DFT results

1. perovskite-type SrTiO3, (110) film at +0.5% biaxial strain, space group Cc, pseudocubic axes a ≤ b: DFT-PBEsol (remark: the same calculation in r2SCAN+rVV10 missed its lab check; functionals disagree on how polar it is; the cell is polar, so this may be a frozen ferroelectric's response; r2SCAN+rVV10 missed a lab check of how strain shifts anatase's soft mode; omits the quantum motion that keeps real SrTiO3 non-polar) frequency of the a-polarised soft phonon 42 1/cm, soft-mode frequency along the b axis 42 1/cm, frequency of the soft mode polarized along c 31 1/cm, proportion of the ionic dielectric response along a arising from the soft phonon 0.12, fraction of the b-axis ionic permittivity due to the soft mode 0.13, soft-mode fraction of the ionic dielectric constant along c 0.30
2. perovskite-phase SrTiO3 with Ti and O vacancies (1 and 2, respectively, per 4 formula units), lowest-energy configuration found, zero stress, space group P1, pseudocubic axes with a ≤ b ≤ c: DFT-PBEsol (remark: the same calculation in r2SCAN+rVV10 missed its lab check; functionals disagree on whether it's polar; the cell is polar, so this may be a frozen ferroelectric's response; omits the quantum motion that keeps real SrTiO3 non-polar) frequency of the a-polarised soft phonon 153 1/cm, soft-mode frequency along the b axis 163 1/cm, frequency of the soft mode polarized along c 64 1/cm, proportion of the ionic dielectric response along a arising from the soft phonon 0.11, fraction of the b-axis ionic permittivity due to the soft mode 0.14, soft-mode fraction of the ionic dielectric constant along c 0.25
3. perovskite SrTiO3 with 1 La for Sr and 1 Al for Ti in 4 formula units, lowest arrangement found, (001) film clamped to the lattice of SrRuO3, space group P1, pseudocubic axes a ≤ b: DFT-PBEsol (remark: the same calculation in r2SCAN+rVV10 missed its lab check; for one orientation of the dopants; the cell is polar, so this may be a frozen ferroelectric's response; r2SCAN+rVV10 missed a lab check of how strain shifts anatase's soft mode; omits the quantum motion that keeps real SrTiO3 non-polar) frequency of the a-polarised soft phonon 30 1/cm, soft-mode frequency along the b axis 30 1/cm, frequency of the soft mode polarized along c 119 1/cm, proportion of the ionic dielectric response along a arising from the soft phonon 0.16, fraction of the b-axis ionic permittivity due to the soft mode 0.55, soft-mode fraction of the ionic dielectric constant along c 0.10
4. Ruddlesden-Popper Sr4Ti3O10 with 4 Ca for Sr in 2 formula units, lowest arrangement found, stress-free, space group Aea2, the ideal Ruddlesden-Popper cell's axes a ≤ b: DFT (LDA) (remark: the same calculation in r2SCAN+rVV10 missed its lab check; the Ruddlesden-Popper cell can't hold tilts that may lower it; the cell is polar, so this may be a frozen ferroelectric's response) frequency of the a-polarised soft phonon 115 1/cm, soft-mode frequency along the b axis 115 1/cm, frequency of the soft mode polarized along c 201 1/cm, proportion of the ionic dielectric response along a arising from the soft phonon 0.24, fraction of the b-axis ionic permittivity due to the soft mode 0.24, soft-mode fraction of the ionic dielectric constant along c 0.30
5. perovskite BaTiO3, (001) film at +2% biaxial strain, space group Amm2, pseudocubic axes a ≤ b: DFT (LDA) (remark: the same calculation in r2SCAN+rVV10 missed its lab check; the cell is polar, so this may be a frozen ferroelectric's response; r2SCAN+rVV10 missed a lab check of how strain shifts anatase's soft mode) frequency of the a-polarised soft phonon 160 1/cm, soft-mode frequency along the b axis 160 1/cm, frequency of the soft mode polarized along c 159 1/cm, proportion of the ionic dielectric response along a arising from the soft phonon 0.22, fraction of the b-axis ionic permittivity due to the soft mode 0.21, soft-mode fraction of the ionic dielectric constant along c 0.98
6. a (110) superlattice of rock-salt MgO and BeO, 7 and 1 cation planes in turn, stress-free, space group Pm, pseudocubic axes a ≤ b: DFT (LDA) (remark: the same calculation in r2SCAN+rVV10 missed its lab check) frequency of the a-polarised soft phonon 419 1/cm, soft-mode frequency along the b axis 419 1/cm, frequency of the soft mode polarized along c 407 1/cm, proportion of the ionic dielectric response along a arising from the soft phonon 0.22, fraction of the b-axis ionic permittivity due to the soft mode 0.22, soft-mode fraction of the ionic dielectric constant along c 0.61
7. rutile TiO2 with 2 Sc for Ti and 1 O vacancy in 8 formula units, lowest arrangement found, (101) film clamped to the lattice of SnO2, space group P1, the ideal rutile cell's axes: DFT-PBEsol (remark: the same calculation in r2SCAN+rVV10 missed its lab check; r2SCAN+rVV10 missed a lab check of how strain shifts anatase's soft mode; undoped rutile TiO2 comes out much too soft) frequency of the a-polarised soft phonon 70 1/cm, soft-mode frequency along the b axis 70 1/cm, frequency of the soft mode polarized along c 242 1/cm, proportion of the ionic dielectric response along a arising from the soft phonon 0.24, fraction of the b-axis ionic permittivity due to the soft mode 0.24, soft-mode fraction of the ionic dielectric constant along c 0.35
8. rutile TiO2 with 1 Sb for Ti and 1 N for O in 8 formula units, lowest arrangement found, stress-free, space group Imm2, the ideal rutile cell's axes a ≤ b: DFT (LDA) (remark: the same calculation in r2SCAN+rVV10 missed its lab check; functionals disagree on how polar it is; undoped rutile TiO2 comes out much too soft) frequency of the a-polarised soft phonon 79 1/cm, soft-mode frequency along the b axis 79 1/cm, frequency of the soft mode polarized along c 93 1/cm, proportion of the ionic dielectric response along a arising from the soft phonon 0.42, fraction of the b-axis ionic permittivity due to the soft mode 0.42, soft-mode fraction of the ionic dielectric constant along c 0.53
9. perovskite SrTiO3 with 1 In for Ti and 1 interstitial H in 8 formula units, lowest arrangement found, stress-free, space group P1, pseudocubic axes a ≤ b ≤ c: DFT (LDA) (remark: the same calculation in r2SCAN+rVV10 missed its lab check; the cell is polar, so this may be a frozen ferroelectric's response; omits the quantum motion that keeps real SrTiO3 non-polar) frequency of the a-polarised soft phonon 124 1/cm, soft-mode frequency along the b axis 103 1/cm, frequency of the soft mode polarized along c 206 1/cm, proportion of the ionic dielectric response along a arising from the soft phonon 0.15, fraction of the b-axis ionic permittivity due to the soft mode 0.20, soft-mode fraction of the ionic dielectric constant along c 0.23
10. TiO2 (anatase, 8 f.u. cell, 1 Zr in place of Ti), (101) film at +2% biaxial strain, space group P1, the ideal anatase cell's axes: DFT-PBEsol (remark: the same calculation in r2SCAN+rVV10 missed its lab check; the cell is polar, so this may be a frozen ferroelectric's response; r2SCAN+rVV10 missed a lab check of how strain shifts anatase's soft mode) frequency of the a-polarised soft phonon 108 1/cm, soft-mode frequency along the b axis 123 1/cm, frequency of the soft mode polarized along c 123 1/cm, proportion of the ionic dielectric response along a arising from the soft phonon 0.28, fraction of the b-axis ionic permittivity due to the soft mode 0.34, soft-mode fraction of the ionic dielectric constant along c 0.11
11. perovskite LaLuO3, stress-free, space group Pnma, pseudocubic axes a ≤ b ≤ c: r²SCAN+rVV10 (remark: this method missed its lab check) frequency of the a-polarised soft phonon 91 1/cm, soft-mode frequency along the b axis 130 1/cm, frequency of the soft mode polarized along c 130 1/cm, proportion of the ionic dielectric response along a arising from the soft phonon 0.36, fraction of the b-axis ionic permittivity due to the soft mode 0.20, soft-mode fraction of the ionic dielectric constant along c 0.20
12. perovskite-phase SrTiO3 with Ce occupying 1 of the Ti sites in 8 formula units, stress-free, space group R3, pseudocubic axes a ≤ b ≤ c: r²SCAN+rVV10 (remark: this method missed its lab check; the cell is polar, so this may be a frozen ferroelectric's response; omits the quantum motion that keeps real SrTiO3 non-polar) frequency of the a-polarised soft phonon 164 1/cm, soft-mode frequency along the b axis 164 1/cm, frequency of the soft mode polarized along c 164 1/cm, proportion of the ionic dielectric response along a arising from the soft phonon 0.12, fraction of the b-axis ionic permittivity due to the soft mode 0.12, soft-mode fraction of the ionic dielectric constant along c 0.12
13. rutile-type TiO2 with 1 Al and 1 Ta substituted on the Ti sublattice per 8-formula-unit cell, lowest-energy arrangement considered, 0% biaxial epitaxial strain, (110) film, space group Cm, No. 8, ideal rutile axes ordered a ≤ b: DFT-PBEsol (remark: the same calculation in r2SCAN+rVV10 missed its lab check; for one orientation of the dopants; the cell is polar, so this may be a frozen ferroelectric's response; r2SCAN+rVV10 missed a lab check of how strain shifts anatase's soft mode; undoped rutile TiO2 comes out much too soft) frequency of the a-polarised soft phonon 80 1/cm, soft-mode frequency along the b axis 80 1/cm, frequency of the soft mode polarized along c 111 1/cm, proportion of the ionic dielectric response along a arising from the soft phonon 0.13, fraction of the b-axis ionic permittivity due to the soft mode 0.13, soft-mode fraction of the ionic dielectric constant along c 0.17
14. SrHfO3 (perovskite, 8 f.u.) with 1 N-for-O and 1 F-for-O substitutions, lowest-energy configuration found, zero stress, space group P1, pseudocubic axes with a ≤ b ≤ c: r²SCAN+rVV10 (remark: this method missed its lab check) frequency of the a-polarised soft phonon 201 1/cm, soft-mode frequency along the b axis 212 1/cm, frequency of the soft mode polarized along c 200 1/cm, proportion of the ionic dielectric response along a arising from the soft phonon 0.29, fraction of the b-axis ionic permittivity due to the soft mode 0.12, soft-mode fraction of the ionic dielectric constant along c 0.12
15. perovskite SrHfO3 with 1 Hf vacancy and 2 O vacancies in 8 formula units, lowest arrangement found, stress-free, space group P1, pseudocubic axes a ≤ b ≤ c: DFT (LDA) (remark: the same calculation in r2SCAN+rVV10 missed its lab check) frequency of the a-polarised soft phonon 224 1/cm, soft-mode frequency along the b axis 209 1/cm, frequency of the soft mode polarized along c 205 1/cm, proportion of the ionic dielectric response along a arising from the soft phonon 0.06, fraction of the b-axis ionic permittivity due to the soft mode 0.07, soft-mode fraction of the ionic dielectric constant along c 0.12
16. rocksalt MgO with 4 Mg replaced by Be in a supercell of 16 formula units, SG P1, 1 SQS cell, unstressed, pc axes a ≤ b ≤ c: DFT (LDA) (remark: the same calculation in r2SCAN+rVV10 missed its lab check) frequency of the a-polarised soft phonon 387 1/cm, soft-mode frequency along the b axis 387 1/cm, frequency of the soft mode polarized along c 397 1/cm, proportion of the ionic dielectric response along a arising from the soft phonon 0.18, fraction of the b-axis ionic permittivity due to the soft mode 0.10, soft-mode fraction of the ionic dielectric constant along c 0.07
17. Ba2TiO4 (Ruddlesden-Popper), (001) film at +2% biaxial strain, space group Cmcm, the ideal Ruddlesden-Popper cell's axes a ≤ b: r²SCAN+rVV10 (remark: this method missed its lab check; r2SCAN+rVV10 missed a lab check of how strain shifts anatase's soft mode) frequency of the a-polarised soft phonon 142 1/cm, soft-mode frequency along the b axis 142 1/cm, frequency of the soft mode polarized along c 190 1/cm, proportion of the ionic dielectric response along a arising from the soft phonon 0.40, fraction of the b-axis ionic permittivity due to the soft mode 0.40, soft-mode fraction of the ionic dielectric constant along c 0.50
18. Ruddlesden-Popper Sr2TiO4 with 2 Sn for Ti in 4 formula units, lowest arrangement found, stress-free, space group P21/c, the ideal Ruddlesden-Popper cell's axes a ≤ b: DFT (LDA) (remark: the same calculation in r2SCAN+rVV10 missed its lab check) frequency of the a-polarised soft phonon 144 1/cm, soft-mode frequency along the b axis 144 1/cm, frequency of the soft mode polarized along c 199 1/cm, proportion of the ionic dielectric response along a arising from the soft phonon 0.19, fraction of the b-axis ionic permittivity due to the soft mode 0.19, soft-mode fraction of the ionic dielectric constant along c 0.23
19. TiO2:Si (rutile, 1 Si_Ti in 8 f.u.), commensurately strained (110) film on RuO2, P1 structure, indexed on the ideal rutile cell with a ≤ b: DFT-PBEsol (remark: the same calculation in r2SCAN+rVV10 missed its lab check; for one orientation of the dopants; the cell is polar, so this may be a frozen ferroelectric's response; r2SCAN+rVV10 missed a lab check of how strain shifts anatase's soft mode; undoped rutile TiO2 comes out much too soft) frequency of the a-polarised soft phonon 72 1/cm, soft-mode frequency along the b axis 27 1/cm, frequency of the soft mode polarized along c 27 1/cm, proportion of the ionic dielectric response along a arising from the soft phonon 0.23, fraction of the b-axis ionic permittivity due to the soft mode 0.29, soft-mode fraction of the ionic dielectric constant along c 0.12
20. perovskite CaTiO3 with 1 La for Ca and 1 Al for Ti in 8 formula units, one quasi-random cell, stress-free, space group P1, pseudocubic axes a ≤ b ≤ c: DFT-PBEsol (remark: the same calculation in r2SCAN+rVV10 missed its lab check; the cell is polar, so this may be a frozen ferroelectric's response) frequency of the a-polarised soft phonon 45 1/cm, soft-mode frequency along the b axis 45 1/cm, frequency of the soft mode polarized along c 90 1/cm, proportion of the ionic dielectric response along a arising from the soft phonon 0.10, fraction of the b-axis ionic permittivity due to the soft mode 0.70, soft-mode fraction of the ionic dielectric constant along c 0.21
21. TiO2:Hf (rutile, 1 Hf_Ti in 8 f.u.), (101) film coherently strained to RuO2, space group P-1, ideal rutile axes: DFT-PBEsol (remark: the same calculation in r2SCAN+rVV10 missed its lab check; for one orientation of the dopants; r2SCAN+rVV10 missed a lab check of how strain shifts anatase's soft mode; undoped rutile TiO2 comes out much too soft) frequency of the a-polarised soft phonon 41 1/cm, soft-mode frequency along the b axis 41 1/cm, frequency of the soft mode polarized along c 41 1/cm, proportion of the ionic dielectric response along a arising from the soft phonon 0.55, fraction of the b-axis ionic permittivity due to the soft mode 0.39, soft-mode fraction of the ionic dielectric constant along c 0.45
22. perovskite superlattice with SrTiO3 and SrHfO3 layered parallel to the (111) plane, 2 and 2 cation planes in turn, stress-free, space group Pc, pseudocubic axes a ≤ b ≤ c: DFT (LDA) (remark: the same calculation in r2SCAN+rVV10 missed its lab check; omits the quantum motion that keeps real SrTiO3 non-polar) frequency of the a-polarised soft phonon 107 1/cm, soft-mode frequency along the b axis 94 1/cm, frequency of the soft mode polarized along c 94 1/cm, proportion of the ionic dielectric response along a arising from the soft phonon 0.15, fraction of the b-axis ionic permittivity due to the soft mode 0.13, soft-mode fraction of the ionic dielectric constant along c 0.13
23. anatase TiO2 with 1 In for Ti and 1 P for Ti in 8 formula units, lowest arrangement found, stress-free, space group Cm, the ideal anatase cell's axes a ≤ b: r²SCAN+rVV10 (remark: this method missed its lab check; the cell is polar, so this may be a frozen ferroelectric's response) frequency of the a-polarised soft phonon 98 1/cm, soft-mode frequency along the b axis 293 1/cm, frequency of the soft mode polarized along c 233 1/cm, proportion of the ionic dielectric response along a arising from the soft phonon 0.12, fraction of the b-axis ionic permittivity due to the soft mode 0.34, soft-mode fraction of the ionic dielectric constant along c 0.27
24. perovskite CaTiO3 with 1 Ca for Ti and 1 O vacancy in 8 formula units, lowest arrangement found, stress-free, space group P1, pseudocubic axes a ≤ b ≤ c: DFT-PBEsol (remark: the same calculation in r2SCAN+rVV10 missed its lab check; the cell is polar, so this may be a frozen ferroelectric's response) frequency of the a-polarised soft phonon 58 1/cm, soft-mode frequency along the b axis 195 1/cm, frequency of the soft mode polarized along c 99 1/cm, proportion of the ionic dielectric response along a arising from the soft phonon 0.20, fraction of the b-axis ionic permittivity due to the soft mode 0.09, soft-mode fraction of the ionic dielectric constant along c 0.20
25. perovskite SrTiO3 with 1 Hf for Ti in 4 formula units, (110) film at +2% biaxial strain, space group P1, pseudocubic axes a ≤ b: r²SCAN+rVV10 (remark: this method missed its lab check; for one orientation of the dopants; the cell is polar, so this may be a frozen ferroelectric's response; r2SCAN+rVV10 missed a lab check of how strain shifts anatase's soft mode; omits the quantum motion that keeps real SrTiO3 non-polar) frequency of the a-polarised soft phonon 160 1/cm, soft-mode frequency along the b axis 43 1/cm, frequency of the soft mode polarized along c 160 1/cm, proportion of the ionic dielectric response along a arising from the soft phonon 0.12, fraction of the b-axis ionic permittivity due to the soft mode 0.18, soft-mode fraction of the ionic dielectric constant along c 0.17
26. SrHfO3-based perovskite alloy with 1 Nb on the Hf sublattice and 1 N on the O sublattice per 8 formula units, lowest-energy configuration found, zero stress, space group P1, pseudocubic axes with a ≤ b ≤ c: DFT-PBEsol (remark: the same calculation in r2SCAN+rVV10 missed its lab check; the cell is polar, so this may be a frozen ferroelectric's response) frequency of the a-polarised soft phonon 126 1/cm, soft-mode frequency along the b axis 187 1/cm, frequency of the soft mode polarized along c 237 1/cm, proportion of the ionic dielectric response along a arising from the soft phonon 0.14, fraction of the b-axis ionic permittivity due to the soft mode 0.12, soft-mode fraction of the ionic dielectric constant along c 0.08
27. perovskite-type SrSnO3, P21/m film in (001) orientation, strained -2% along both in-plane directions, a ≤ b in the pseudocubic basis: DFT (LDA) (remark: the same calculation in r2SCAN+rVV10 missed its lab check; r2SCAN+rVV10 missed a lab check of how strain shifts anatase's soft mode) frequency of the a-polarised soft phonon 160 1/cm, soft-mode frequency along the b axis 154 1/cm, frequency of the soft mode polarized along c 211 1/cm, proportion of the ionic dielectric response along a arising from the soft phonon 0.20, fraction of the b-axis ionic permittivity due to the soft mode 0.28, soft-mode fraction of the ionic dielectric constant along c 0.12
28. Zn-doped rutile TiO2 with 1 Zn replacing Ti and 1 O vacancy per 8 formula units, most stable configuration found, cell and ions fully relaxed, Cm symmetry, ideal rutile axes (a ≤ b): r²SCAN+rVV10 (remark: this method missed its lab check; the cell is polar, so this may be a frozen ferroelectric's response; undoped rutile TiO2 comes out much too soft) frequency of the a-polarised soft phonon 107 1/cm, soft-mode frequency along the b axis 107 1/cm, frequency of the soft mode polarized along c 122 1/cm, proportion of the ionic dielectric response along a arising from the soft phonon 0.21, fraction of the b-axis ionic permittivity due to the soft mode 0.21, soft-mode fraction of the ionic dielectric constant along c 0.40
29. perovskite superlattice with SrTiO3 and CaHfO3 layered parallel to the (111) plane, 1 and 1 cation planes in turn, stress-free, space group Pc, pseudocubic axes a ≤ b ≤ c: DFT (LDA) (remark: the same calculation in r2SCAN+rVV10 missed its lab check; the cell is polar, so this may be a frozen ferroelectric's response; omits the quantum motion that keeps real SrTiO3 non-polar) frequency of the a-polarised soft phonon 147 1/cm, soft-mode frequency along the b axis 191 1/cm, frequency of the soft mode polarized along c 191 1/cm, proportion of the ionic dielectric response along a arising from the soft phonon 0.25, fraction of the b-axis ionic permittivity due to the soft mode 0.21, soft-mode fraction of the ionic dielectric constant along c 0.21
30. Sr4Ti3O10 (Ruddlesden-Popper), (001) film at -3% biaxial strain, space group Cmce, the ideal Ruddlesden-Popper cell's axes a ≤ b: r²SCAN+rVV10 (remark: this method missed its lab check; the Ruddlesden-Popper cell can't hold tilts that may lower it; r2SCAN+rVV10 missed a lab check of how strain shifts anatase's soft mode) frequency of the a-polarised soft phonon 206 1/cm, soft-mode frequency along the b axis 206 1/cm, frequency of the soft mode polarized along c 110 1/cm, proportion of the ionic dielectric response along a arising from the soft phonon 0.16, fraction of the b-axis ionic permittivity due to the soft mode 0.16, soft-mode fraction of the ionic dielectric constant along c 0.12
31. rocksalt MgO/BeO (001) superlattice, layer thicknesses of 5 and 1 cation planes, no external stress, P21 phase, pseudocubic a ≤ b: r²SCAN+rVV10 (remark: this method missed its lab check; functionals give different space groups) frequency of the a-polarised soft phonon 408 1/cm, soft-mode frequency along the b axis 405 1/cm, frequency of the soft mode polarized along c 223 1/cm, proportion of the ionic dielectric response along a arising from the soft phonon 0.53, fraction of the b-axis ionic permittivity due to the soft mode 0.10, soft-mode fraction of the ionic dielectric constant along c 0.10
32. a (100) superlattice of rutile TiO2 and ZrO2, 3 and 3 cation planes in turn, stress-free, space group P2, the ideal rutile cell's axes: r²SCAN+rVV10 (remark: this method missed its lab check; the cell is polar, so this may be a frozen ferroelectric's response; undoped rutile TiO2 comes out much too soft) frequency of the a-polarised soft phonon 169 1/cm, soft-mode frequency along the b axis 189 1/cm, frequency of the soft mode polarized along c 274 1/cm, proportion of the ionic dielectric response along a arising from the soft phonon 0.15, fraction of the b-axis ionic permittivity due to the soft mode 0.70, soft-mode fraction of the ionic dielectric constant along c 0.51